Calculated properties

The recoil ejection of Mo from the surface of bare Mo(211) (kick along the outward normal to the Mo atom, which has 8 Mo-Mo bonds to the surface and is outermost, 0.97 nm² cell at 0 K, one trajectory after a recoil of 7.444 eV) was studied in r2SCAN molecular dynamics, where its height gained by the molybdenum atom after 14.89 fs equals 0.56 angstrom, its height gained by the molybdenum atom after 28.43 fs equals 1.00 angstrom, its height gained by the molybdenum atom after 47.36 fs equals 1.53 angstrom, its height gained by the molybdenum atom after 69.83 fs equals 2.06 angstrom, its height gained by the molybdenum atom after 92.15 fs equals 2.51 angstrom and its height gained by the molybdenum atom after 124.73 fs equals 3.04 angstrom.